First-principles data

At the DD-PBE0 on r2SCAN geometries level, an added Cu atom in a-Nb$_2$O$_5$ (q = +1, E$_F$ = E$_g$/2 above the VBM, average of the lowest-energy sites of all cells) (remark: not checked against measurements; a learned potential made the glass; the glass settled further in some cells) shows an incorporation energy relative to an isolated Cu atom of -3.52 eV.

At the ωB97X-D3(BJ) level, the abstraction saddle point of the gas-phase reaction IrH(CO)$_4$ + CH$_3$ → Ir(CO)$_4$ + CH$_4$ (reaction path with 2S+1 = 2) shows a magnitude of the imaginary vibrational frequency of 219 cm^-1, a Hirshfeld charge of the first reactant fragment of -0.02 e and an excess of spin-up over spin-down electrons on the first reactant's atoms of 0.19.

At the HSE06 + Boltzmann transport with a constant mean free path level, YVB$_4$ [Pbam] (at the r2SCAN equilibrium geometry, lattice constants ordered c < a < b) (remark: the same calculation in r2SCAN missed its lab check; so anisotropic that a polycrystal's value can lie far from the mean) shows an effective carrier density derived from the magnitude of the averaged Hall coefficient at 295 K of 0.887 ×10²² cm⁻³ and a μ$_{Hall}$/ℓ (T = 295 K, MFP ℓ in nm) of 1.44 cm2/V·s.

At the DFT-HSE06 level, an O vacancy near the interface of amorphous HfO2 on amorphous In3GaZn2O8 (2.9 Å into the amorphous In3GaZn2O8 from interface 1) (remark: one site in one model; shallow levels aren't counted; includes a wider rearrangement of the stack; a lower structure may be missing) shows a q for E$_{VBM}$ ≤ E$_F$ ≤ E$_{CBM}$ in a-In$_3$GaZn$_2$O$_8$ of 2 e.

According to PBE0-D3(BJ), the gas-phase reaction Cd(OtBu)2 → Cd(OH)(OtBu) + Me2C=CH2 (remark: not checked against measurements) has a one-step enthalpic barrier at 298 K of 236.5 kJ mol⁻¹ and a one-step activation entropy at 298 K and 1 bar of 18 J/(mol K).

At the DFT-PBEsol level, niobium replacing tungsten at the pure screw (1/2)⟨111⟩ dislocation in wolfram (W) [Im$\bar{3}$m] (dislocation with b = 1/2⟨111⟩ lying along ⟨111⟩, defect–image distance 8.2 Å along the line) (remark: the same calculation in r2SCAN missed its lab check; only the best place tried, as it's hardly bound or is repelled) shows a binding energy to the dislocation (positive = attractive) of 0.02 eV.

According to LAK on r2SCAN geometries, an O atom (of a hydroxyl; neighbours Zn at 2.02 Å (which has 5 O), In at 2.29 Å (5 O), In at 2.34 Å (4 O); H at 0.985 Å; 0.99 Å from the defect) at interstitial H (charge -1; as a hydroxyl; nearest metals Zn at 2.4 Å, In at 2.5 Å, In at 2.5 Å, In at 2.6 Å and In at 2.9 Å) in amorphous In-Ga-Zn oxide (In:Ga:Zn = 2:3:1) (remark: such values missed their lab check; a learned potential made the glass; metals trap two of the electrons, and in HSE06 such forms are almost never as stable as charge +1; includes a lasting rearrangement of the glass) has a C_Q(¹⁷O) of -5.25 MHz and an EFG asymmetry parameter η of 0.47.

At the rev-vdW-DF2//r2SCAN+rVV10 level, the reaction O(surface) + 2 HF(g) → 2 F(surface) + H2O(g) on initially bare m-HfO$_2$($\bar{1}$11) at an oxygen replacement density of 0.8 nm⁻², with 2 F taking the place of each O (A = 1.31 nm² per surface cell) (remark: not checked against measurements) shows an average reaction energy from zero to this coverage of -2.37 eV.

According to HSE06 on r2SCAN geometries, a Ga atom (bonded to 5 O; 3.55 Å from the defect) at interstitial H (charge -1; as H on metal; nearest metals In at 1.8 Å, Zn at 1.9 Å, Zn at 2.1 Å, Zn at 2.3 Å and In at 3.2 Å) in a-InGaZnO$_4$ obtained at a quenching rate of 3 K ps⁻¹ (remark: such values missed their lab check; a learned potential made the glass; usually not the lowest form at this charge; includes a lasting rearrangement of the glass) has a nuclear quadrupole coupling constant C_Q of ⁷¹Ga of 13.0 MHz.

According to transition-state theory on optB88-vdW//r2SCAN+rVV10, MoO2Cl2 adsorbed on a full inhibitor layer of 1,3-dimethylimidazol-2-ylidene (bound by IMe + H* → C5H9N2*; 0.7 per nm²) on a-SiO$_2$ (4.1 OH/nm²) (slab cell with a surface area of 1.45 nm²) (remark: not checked against measurements; one patch of a glass that a learned potential made; the slab has a lower form; with estimated vibrations) has a molecular desorption activation energy from the local Arrhenius slope at 400 °C of 1.42 eV, a decadic logarithm of the molecular desorption rate constant in s⁻¹ at 250 °C of 3.9, a decadic logarithm of the molecular desorption rate constant in s⁻¹ at 400 °C of 7.0 and a decadic logarithm of the molecular desorption rate constant in s⁻¹ at 550 °C of 8.9.

According to ωB97M-V/SMD//B3LYP-D4 with 12 explicit outer waters, the aqueous equilibrium [HfCl4(H2O)2] + Cl⁻ ⇌ [HfCl5(H2O)]⁻ + H2O (remark: this method missed its lab check; the method's mean absolute error on like measurements is 1.8 log units) has a lg K for complex formation at 25 °C of -4.0 and a Δ$_r$G⦵(25 °C) of 22.7 kJ mol⁻¹.

According to ωB97M-V//ωB97X-D3(BJ), the gas-phase dissociation Et2S2⁻ → CH3CH2SSCH2CH2⁻ (as loosely held pieces) + H (parent molecule: diethyl disulfide) (remark: not checked against measurements) has a 0 K dissociation energy of 2.25 eV.

At the HISS level, V_O in amorphous In-Ga-Zn-O (In:Ga:Zn = 4:1:1 at. ratio) (S7 (174-atom structural model)) (remark: a learned potential made the glass; not checked against measurements) shows a percolation threshold energy for long-range hopping above the most stable site, charge state +2 of 1.69 eV.

At the DD-PBE0 level, O interstitial in 1:3:6 (In:Ga:Zn) amorphous In-Ga-Zn oxide (at a site where it rests at charge 0 as a peroxide ion, with O bonded to Ga at 1.92 Å, Zn at 2.13 Å, Zn at 2.19 Å, and O bonded to Zn at 2.08 Å, Ga at 2.08 Å) (remark: a learned potential made the glass; not checked against measurements, and a related check on crystals missed; one site in one model; includes a lasting rearrangement of the glass) shows a charge-state transition level (0/2-) under the CBM of 1.77 eV and a charge-state transition level (0/2-) referenced to the VBM of 1.89 eV.

At the DFT-r2SCAN level, H interstitial in 1:3:2 (In:Ga:Zn) amorphous In-Ga-Zn oxide (S1 (168-atom structural model)) (remark: a learned potential made the glass; the activation energy is too high, to judge by measurements) shows a percolation threshold energy for long-range hopping above the most stable site, charge state +1 of 1.39 eV.

At the r2SCAN+rVV10//rev-vdW-DF2 level, the reaction Ru(C2H5)Cp(CO)2(g) + 6 H2(g) + NH3(g) → Ru(s) + HCN(g) + 2 CO(g) + 6 CH4(g) (remark: this method missed its lab check, putting depositions too far uphill) shows a ΔE$_{el}$ for the reaction of -2.81 eV, a Gibbs free energy of reaction at 200 °C and 1 bar partial pressure of each gas of -3.37 eV, a Gibbs free energy of reaction at 300 °C and 1 bar partial pressure of each gas of -3.61 eV and a Gibbs free energy of reaction at 400 °C and 1 bar partial pressure of each gas of -3.82 eV.

At the ωB97X-D3(BJ) level, the transition state of the gas-phase reaction C6H5NH2 + Si(OH)3(Si(OH)3) → SiH(OH)3 + Si(OH)3(NHC6H5) (singlet path; second reactant: a molecular model of an oxygen vacancy, which is an Si-Si bond; surface modeled: silica) shows a Si···N separation in the nascent bond of 1.89 Å and a Mayer bond order of the incipient Si···N bond of 0.73.

According to collision-limit rate theory on ωB97M-V//ωB97X-D3(BJ), the gas-phase ligand-exchange reaction TaF$_5$ + TiCl$_4$ → TaClF$_4$ + TiCl$_3$F (remark: not checked against measurements; no saddle was found, and the real rate may be far lower) has a decadic logarithm of an upper limit on the probability that a collision results in reaction at 100 °C in the high-pressure limit of -0.1, a decadic logarithm of an upper limit on the probability that a collision results in reaction at 200 °C in the high-pressure limit of -0.1, a decadic logarithm of an upper limit on the probability that a collision results in reaction at 300 °C in the high-pressure limit of -0.1 and a decadic logarithm of an upper limit on the probability that a collision results in reaction at 400 °C in the high-pressure limit of -0.1.

At the PBE0-D3(BJ) level, the gas-phase reaction WF5Cl → WF4Cl + F shows a length of the W-F bond to the dissociating ligand before dissociation of 1.839 Å, a total Wiberg-Mayer bond order to the dissociating ligand of 0.78, a relaxed force constant of the breaking bond of 484 N/m, a Σq_Bader over the atoms of the leaving ligand, reactant state of -0.59 e and an electronic dissociation energy to unrelaxed fragments of 532 kJ mol⁻¹.

According to ωB97X-D3(BJ), gaseous AlCl(NH2)2⁻ (doublet, anion of: diamidochloroaluminium) (remark: the ion is at best metastable) has a net atomic charge of aluminum in the Hirshfeld scheme of 0.09 e, a net atomic charge of chlorine in the Hirshfeld scheme of -0.41 e, a net Hirshfeld charge per NH₂ group of -0.34 e, an unpaired spin population on aluminum from Hirshfeld analysis of 0.77, an unpaired spin population on chlorine from Hirshfeld analysis of 0.07 and a spin population on each amido ligand from Hirshfeld analysis of 0.08.

According to DFT-r2SCAN, an O atom (bonded to 3 In and 1 Zn; 2.56 Å from the defect) at interstitial H (charge -1; as H on metal; nearest metals Zn at 1.6 Å, In at 2.3 Å, In at 2.5 Å, Zn at 2.8 Å and In at 3.1 Å) in amorphous indium zinc oxide with an atomic In:Zn ratio of 1:2 (remark: not checked against measurements; a learned potential made the glass; the structure isn't a minimum in HSE06; usually not the lowest form at this charge; includes a lasting rearrangement of the glass; without the cell's charged background, about 0.2 eV higher per unit of positive charge; with the core hole its sign may differ) has an O 1s binding energy shift in the initial-state approximation, relative to the O mean in the pristine film of -0.09 eV and an initial-state ΔBE(O 1s) vs. the same atom without the defect of 0.10 eV.

According to rev-vdW-DF2, MoO((CH$_3$)$_3$CN)* decomposition to MoO* and (CH$_3$)$_3$CN* over Mo(110) (remark: this method missed its lab check; a ligand is bound by another atom than usual; no saddle, and the path may rise further) has an activation energy along the proposed path, from the adsorbed reactant of 0.39 eV.

According to PW6B95-D3(BJ)//ωB97X-D3(BJ), the gas-phase oxidative addition Ru(CO)3 + HI → RuHI(CO)3 (remark: the same calculation in ωB97M-V missed its lab check on transition metals' reaction enthalpies) has a reaction enthalpy ΔH$_r$ (298 K) of -233.4 kJ mol⁻¹.

According to r2SCAN+rVV10, single Ag atom on Se-deficient freestanding monolayer 1T-HfSe$_2$, with a closest pair of Se atoms removed from the top and bottom surfaces (remark: not checked against measurements; the empty opening is metastable; leaving the opening costs more) has a permeation barrier across the sheet, referenced to the landing site of 1.03 eV.

At the r2SCAN+rVV10 level, Sb-substituted wurtzite AlN (33.3% cation-site substitution) (zero pressure, one Al$_{32}$Sb$_{16}$N$_{48}$ SQS) shows an average Bader charge of Al of 2.49 e, an average Bader charge of Sb of 1.49 e and an average Bader charge of N of -2.15 e.

At the DFT-r2SCAN level, the C$_{\mathrm{Al}}$-H$_{\mathrm{i}}$ associate in alpha-aluminum(III) oxide [R$\bar{3}$c] (charge +2, C1 symmetry, local vibrational mode: the 2nd highest of 6) (remark: its lab check passed, but had no case like this; may depend on the cell's size and k-points) shows a ¹²C→¹³C isotope shift of the harmonic frequency for the defect's C atom of -42.5 cm^-1.

At the rev-vdW-DF2 with HSE06 band edges level, Au$_{\mathrm{Zr}}$ in m-zirconium(IV) oxide (Δμ$_i$ = 0 for all elements, relative to the elemental phases) (remark: not checked against measurements) shows a formation energy for E$_F$ in the middle of the band gap of 11.01 eV and a favored charge state for the Fermi level at the gap center of -1 e.

According to PBEsol + non-self-consistent spin-orbit coupling on rescaled r2SCAN geometries, a freestanding 0.66 nm (100) film of tantalum monophosphide (TaP) [I4$_1$md] (4 ML, T = 300 K, I ∥ [001]) (remark: not checked against measurements) has a ballistic conductance per unit width for a Fermi level shift of -0.2 eV of 1.53 G₀/nm, a ballistic conductance per unit width for a Fermi level shift of -0.1 eV of 1.25 G₀/nm, a ballistic conductance per unit width for a Fermi level shift of +0.1 eV of 2.29 G₀/nm and a ballistic conductance per unit width for a Fermi level shift of +0.2 eV of 2.68 G₀/nm.

According to r2SCAN ΔSCF on r2SCAN+rVV10 geometries, a surface Al atom (bonded to 6 Ru and 3 Al, and to Cl of the adsorbate; level with the adsorbate-free surface's top heavy atom; one of 2 alike) beside reacted GeCl4 (split into ClGe (on Ru) and 3 × Cl (on Al and Ru)) on bare RuAl(110) surface (θ = 1.00 nm⁻²) (remark: its lab check passed, but had no case like this; other products may be lower) has a binding energy offset of the aluminum 2p3/2 photoemission peak from the substrate's own peak of 0.71 eV, an initial-state component of the Al 2p3/2 binding energy shift with respect to the substrate line of 0.82 eV and a core-hole screening contribution to the Al 2p3/2 BE shift relative to the substrate signal of -0.11 eV.

According to r2SCAN+rVV10, (Zn, V)-codoped w-AlN with Zn on 16.7% and V on 8.33% of cation sites (zero pressure, one Al$_{36}$Zn$_8$V$_4$N$_{48}$ SQS) (remark: the gap is narrow, which makes responses unsure) has an average Born effective charge of Al perpendicular to the c axis of 2.66 e, a mean Born effective charge of aluminum parallel to the c axis of 2.80 e, an average Born effective charge of Zn perpendicular to the c axis of 1.80 e, a mean Born effective charge of zinc parallel to the c axis of 2.03 e, an average Born effective charge of V perpendicular to the c axis of 3.10 e and a mean Born effective charge of vanadium parallel to the c axis of 3.74 e.

At the r2SCAN+rVV10 level, tetragonal-phase ZrO$_2$ (P42/nmc) with substitutional nitrogen on 3.12% of the anion sublattice and 1.56% of oxygen sites left empty as compensating vacancies (clamping: polar-phase (001) plane at 0% biaxial strain, orientation: lowest in energy for this phase, cell: Zr$_{32}$O$_{61}$N$_2$) shows a volume per cation of 33.87 Å^3 and an average biaxial film stress σ$_f$ (compressive negative) of 1.5 GPa.

At the r2SCAN+rVV10 level, the reaction P-O + H2O → P-OH + H-O of one molecule with one P-O bond in PSG with a 1:8 P:Si atomic ratio (modeled as Si$_{32}$P$_4$O$_{74}$) (at one 1.58 Å bond picked for a low transition state and for a low product, with the attacked P bonded to 4 O, and the leaving O to 1 P and 1 Si at an angle of 147° to the bond, with the molecule beside it, before it reacts) (remark: the glass is a bond-switching model) shows a net atomic charge on the attacked P (Bader) of 3.78 e, a QTAIM charge of the leaving O atom of -1.60 e, a Bader charge of the oxygen from the molecule of -1.29 e and an AIM charge on the hydrogen atom being transferred of 0.66 e.